DFT results

| Crystal | Symmetry | Case | Method | Remark | Result |
|---|---|---|---|---|---|
| rammelsbergite (NiAs2) | Pnnm | r2SCAN structure, axes c < a < b | LAK | - | product ρλ of resistivity and mean free path (constant mean free path, along a) 21.7 ×10⁻¹⁶ Ω m²; product ρλ of resistivity and mean free path (constant mean free path, along b) 20.0 ×10⁻¹⁶ Ω m²; product ρλ of resistivity and mean free path (constant mean free path, along c) 16.5 ×10⁻¹⁶ Ω m²; product ρλ of resistivity and mean free path (constant mean free path, from the conductivity's mean over directions) 19.1 ×10⁻¹⁶ Ω m² |
| Lu6Ni2Sn | Immm, orthorhombic | r2SCAN-optimized geometry with lattice parameters a < b < c | DFT-r2SCAN | - | product ρλ of resistivity and mean free path (constant mean free path, along a) 38.2 ×10⁻¹⁶ Ω m²; product ρλ of resistivity and mean free path (constant mean free path, along b) 44.3 ×10⁻¹⁶ Ω m²; product ρλ of resistivity and mean free path (constant mean free path, along c) 46.0 ×10⁻¹⁶ Ω m²; product ρλ of resistivity and mean free path (constant mean free path, from the conductivity's mean over directions) 42.6 ×10⁻¹⁶ Ω m² |
| CrB-type BNi | - | - | r2SCAN with spin–orbit coupling | not checked against measurements | product ρλ of resistivity and mean free path (constant mean free path, along a) 14.5 ×10⁻¹⁶ Ω m²; product ρλ of resistivity and mean free path (constant mean free path, along b) 10.8 ×10⁻¹⁶ Ω m²; product ρλ of resistivity and mean free path (constant mean free path, along c) 8.93 ×10⁻¹⁶ Ω m²; product ρλ of resistivity and mean free path (constant mean free path, averaged over directions) 11.0 ×10⁻¹⁶ Ω m² |
| SSn3Zr5 | P6_3/mcm, hexagonal | r2SCAN-optimized geometry | DFT-HSE06 | - | product ρλ of resistivity and mean free path (constant mean free path, along a) 44.1 ×10⁻¹⁶ Ω m²; product ρλ of resistivity and mean free path (constant mean free path, along c) 19.0 ×10⁻¹⁶ Ω m²; product ρλ of resistivity and mean free path (constant mean free path, from the conductivity's mean over directions) 30.7 ×10⁻¹⁶ Ω m² |
| Li2Pd | P6/mmm, hexagonal | - | RPBE | not checked against measurements; the phonons aren't converged; the lattice has imaginary phonons at 295 K in one or more functionals | product ρλ of resistivity and mean free path (constant mean free path, along a) 21.0 ×10⁻¹⁶ Ω m²; product ρλ of resistivity and mean free path (constant mean free path, along c) 7.70 ×10⁻¹⁶ Ω m²; product ρλ of resistivity and mean free path (constant mean free path, averaged over directions) 13.3 ×10⁻¹⁶ Ω m² |
| α-ThSi2-type LaSi2 | I4_1/amd, tetragonal | r2SCAN-optimized geometry | DFT-PBEsol | - | product ρλ of resistivity and mean free path (constant mean free path, along a) 13.4 ×10⁻¹⁶ Ω m²; product ρλ of resistivity and mean free path (constant mean free path, along c) 14.8 ×10⁻¹⁶ Ω m²; product ρλ of resistivity and mean free path (constant mean free path, from the conductivity's mean over directions) 13.9 ×10⁻¹⁶ Ω m² |
| Zr2Zn | I4/mmm | r2SCAN structure | DFT-HSE06 | the lattice has imaginary phonons at 295 K in one or more functionals | product ρλ of resistivity and mean free path (constant mean free path, along a) 11.7 ×10⁻¹⁶ Ω m²; product ρλ of resistivity and mean free path (constant mean free path, along c) 21.6 ×10⁻¹⁶ Ω m²; product ρλ of resistivity and mean free path (constant mean free path, from the conductivity's mean over directions) 13.8 ×10⁻¹⁶ Ω m² |
| BPd3 | Pnma, orthorhombic | r²SCAN geometry, c < a < b setting | DFT-r2SCAN | - | product ρλ of resistivity and mean free path (constant mean free path, along a) 18.7 ×10⁻¹⁶ Ω m²; product ρλ of resistivity and mean free path (constant mean free path, along b) 11.4 ×10⁻¹⁶ Ω m²; product ρλ of resistivity and mean free path (constant mean free path, along c) 11.3 ×10⁻¹⁶ Ω m²; product ρλ of resistivity and mean free path (constant mean free path, from the conductivity's mean over directions) 13.1 ×10⁻¹⁶ Ω m² |
| LuRuB4 | Pbam | r2SCAN structure, axes c < a < b | r2SCAN with spin–orbit coupling | - | product ρλ of resistivity and mean free path (constant mean free path, along a) 26.8 ×10⁻¹⁶ Ω m²; product ρλ of resistivity and mean free path (constant mean free path, along b) 30.0 ×10⁻¹⁶ Ω m²; product ρλ of resistivity and mean free path (constant mean free path, along c) 34.0 ×10⁻¹⁶ Ω m²; product ρλ of resistivity and mean free path (constant mean free path, from the conductivity's mean over directions) 30.0 ×10⁻¹⁶ Ω m² |
| InLi2Pd | F-43m, cubic | r2SCAN-optimized geometry | DFT-r2SCAN | - | product ρλ of resistivity and mean free path (constant mean free path) 9.04 ×10⁻¹⁶ Ω m² |
| Ni2In-type AlZr2 | - | r2SCAN-optimized geometry | DFT-PBEsol | - | product ρλ of resistivity and mean free path (constant mean free path, along a) 14.7 ×10⁻¹⁶ Ω m²; product ρλ of resistivity and mean free path (constant mean free path, along c) 9.42 ×10⁻¹⁶ Ω m²; product ρλ of resistivity and mean free path (constant mean free path, from the conductivity's mean over directions) 12.4 ×10⁻¹⁶ Ω m² |
| BaLi2Si | Pmmn, orthorhombic | after r2SCAN structural relaxation, unit cell with a < c < b | r2SCAN with spin–orbit coupling | its Fermi surface is small, so slight doping could change this greatly | product ρλ of resistivity and mean free path (constant mean free path, along a) 150 ×10⁻¹⁶ Ω m²; product ρλ of resistivity and mean free path (constant mean free path, along b) 303 ×10⁻¹⁶ Ω m²; product ρλ of resistivity and mean free path (constant mean free path, along c) 265 ×10⁻¹⁶ Ω m²; product ρλ of resistivity and mean free path (constant mean free path, from the conductivity's mean over directions) 218 ×10⁻¹⁶ Ω m² |
| Rh3Te8 | R-3, rhombohedral | r2SCAN-optimized geometry | LAK | without dispersion, so weakly bound layers or chains may lie too far apart | product ρλ of resistivity and mean free path (constant mean free path, along a) 30.0 ×10⁻¹⁶ Ω m²; product ρλ of resistivity and mean free path (constant mean free path, along c) 101 ×10⁻¹⁶ Ω m²; product ρλ of resistivity and mean free path (constant mean free path, from the conductivity's mean over directions) 39.2 ×10⁻¹⁶ Ω m² |
| CaGe2Li | Pnma, orthorhombic | relaxed using the r2SCAN functional, b the shortest axis and c the longest | LAK | - | product ρλ of resistivity and mean free path (constant mean free path, along a) 38.2 ×10⁻¹⁶ Ω m²; product ρλ of resistivity and mean free path (constant mean free path, along b) 17.9 ×10⁻¹⁶ Ω m²; product ρλ of resistivity and mean free path (constant mean free path, along c) 50.5 ×10⁻¹⁶ Ω m²; product ρλ of resistivity and mean free path (constant mean free path, from the conductivity's mean over directions) 29.4 ×10⁻¹⁶ Ω m² |
| Nb3Ni2Si | Fd-3m, cubic | r2SCAN-optimized geometry | DFT-PBEsol | - | product ρλ of resistivity and mean free path (constant mean free path) 25.3 ×10⁻¹⁶ Ω m² |
| LaNiZn | P-62m, hexagonal | r2SCAN-optimized geometry | r2SCAN with spin–orbit coupling | - | product ρλ of resistivity and mean free path (constant mean free path, along a) 20.0 ×10⁻¹⁶ Ω m²; product ρλ of resistivity and mean free path (constant mean free path, along c) 10.3 ×10⁻¹⁶ Ω m²; product ρλ of resistivity and mean free path (constant mean free path, from the conductivity's mean over directions) 15.2 ×10⁻¹⁶ Ω m² |
| theta-CuGa2 | P4/mmm | - | r2SCAN with spin–orbit coupling | not checked against measurements | product ρλ of resistivity and mean free path (constant mean free path, along a) 8.97 ×10⁻¹⁶ Ω m²; product ρλ of resistivity and mean free path (constant mean free path, along c) 13.1 ×10⁻¹⁶ Ω m²; product ρλ of resistivity and mean free path (constant mean free path, averaged over directions) 10.0 ×10⁻¹⁶ Ω m² |
| CuS2 | Pnnm | - | DFT-r2SCAN | not checked against measurements | product ρλ of resistivity and mean free path (constant mean free path, along a) 9.60 ×10⁻¹⁶ Ω m²; product ρλ of resistivity and mean free path (constant mean free path, along b) 15.0 ×10⁻¹⁶ Ω m²; product ρλ of resistivity and mean free path (constant mean free path, along c) 13.4 ×10⁻¹⁶ Ω m²; product ρλ of resistivity and mean free path (constant mean free path, averaged over directions) 12.2 ×10⁻¹⁶ Ω m² |
| Li2ZnGe | P63/mmc | r2SCAN structure | LAK | - | product ρλ of resistivity and mean free path (constant mean free path, along a) 39.4 ×10⁻¹⁶ Ω m²; product ρλ of resistivity and mean free path (constant mean free path, along c) 163 ×10⁻¹⁶ Ω m²; product ρλ of resistivity and mean free path (constant mean free path, from the conductivity's mean over directions) 52.7 ×10⁻¹⁶ Ω m² |
| L12 Ir3Zr | Pm-3m, cubic | r2SCAN-optimized geometry | DFT-r2SCAN | - | product ρλ of resistivity and mean free path (constant mean free path) 8.41 ×10⁻¹⁶ Ω m² |
| K4P3 | Cmcm, orthorhombic | r2SCAN-optimized geometry with lattice parameters a < b < c | DFT-r2SCAN | without dispersion, so weakly bound layers or chains may lie too far apart | product ρλ of resistivity and mean free path (constant mean free path, along a) 29.2 ×10⁻¹⁶ Ω m²; product ρλ of resistivity and mean free path (constant mean free path, along b) 1080 ×10⁻¹⁶ Ω m²; product ρλ of resistivity and mean free path (constant mean free path, along c) 227 ×10⁻¹⁶ Ω m²; product ρλ of resistivity and mean free path (constant mean free path, from the conductivity's mean over directions) 75.7 ×10⁻¹⁶ Ω m² |
| As2W | C2/m, monoclinic | relaxed using the r2SCAN functional, b the shortest axis and a the longest | DFT-r2SCAN | - | product ρλ of resistivity and mean free path (constant mean free path, from the conductivity's mean over directions) 23.5 ×10⁻¹⁶ Ω m² |
| Ca2MgPd2 | Immm, orthorhombic | r2SCAN-optimized geometry with lattice parameters a < b < c | DFT-r2SCAN | - | product ρλ of resistivity and mean free path (constant mean free path, along a) 12.8 ×10⁻¹⁶ Ω m²; product ρλ of resistivity and mean free path (constant mean free path, along b) 13.8 ×10⁻¹⁶ Ω m²; product ρλ of resistivity and mean free path (constant mean free path, along c) 17.3 ×10⁻¹⁶ Ω m²; product ρλ of resistivity and mean free path (constant mean free path, from the conductivity's mean over directions) 14.4 ×10⁻¹⁶ Ω m² |
| Cu3Au-type Ir3Sc | - | - | RPBE | not checked against measurements | product ρλ of resistivity and mean free path (constant mean free path) 6.33 ×10⁻¹⁶ Ω m² |